DFT results

gadolinium copper oxide (Gd3CuO6) (space group R-3) by r²SCAN+U+rVV10 (remark: the magnetic order is undecided) → maximum magnetic moment on an individual atom 6.82 μ_B, magnetization 1.61 T, ferromagnetic stabilization energy relative to the lowest competing magnetic order -13 meV per magnetic atom
KZrS2F (space group P21/m) by diffusion Monte Carlo on cohesion (with LDA's fixed nodes, against r²SCAN+rVV10) → change in cohesive energy on going from DFT to diffusion QMC -0.15 eV atom⁻¹
yttrium ruthenium germanide (Y2Ru3Ge5) (space group Ibam) by r²SCAN+rVV10 → bulk modulus B 153 GPa
Tb-Co-Ni compound Tb3CoNi (space group C2/m) by PBEsol+DMFT at 600 K with a fixed double counting, paramagnetic (remark: 4f levels left out; 4f moments left out) → energy gap from paramagnetic DMFT 0.0 eV, DMFT mass renormalization 1.10, Sommerfeld constant per formula unit calculated within DMFT 12.1 mJ/(mol K²), max. local √⟨m_z²⟩ (DMFT) 1.43 μ_B, maximum persistent local moment μ_loc (one Cartesian component, paramagnetic DMFT) 0.10 μ_B